Calculated properties

Formula & Functional & Remark & Frozen-ion A/C of the interface [m²/F] & Frozen-ion interfacial contribution to the equivalent oxide thickness [Å] \\
\hline
Ia-3 Lu2O3(110) on Im-3m Ta(110) & r2SCAN+rVV10 & an idealized interface; this method failed its lab check & -1.4 & -0.5 \\
Pnma LaScO3(100) on Fm-3m Ir(100) & r2SCAN+rVV10 & an idealized interface; this method failed its lab check & -0.7 & -0.2 \\
Zr$_3$GeO$_8$(001) on Nb(100) & r2SCAN+rVV10 & an idealized interface; this method failed its lab check & -0.8 & -0.3 \\
CaZrO$_3$(100) on RuO$_2$(100) & r2SCAN+rVV10 & an idealized interface; this method failed its lab check & 0.7 & 0.2 \\